First-principles data

Compound & Space group & System & Method & Remark & Magnetic moment per atom [μB/atom] \\
\hline
trigonal MnNi3Zn2(10-10) & P-3m1 & film 10.4 angstroms in thickness & DFT-HSE06 & - & 0.97 \\
cubic Mn2FeAs(110) & F-43m & film 8.0 angstroms in thickness & DFT-PBEsol & doubtful & 0.51 \\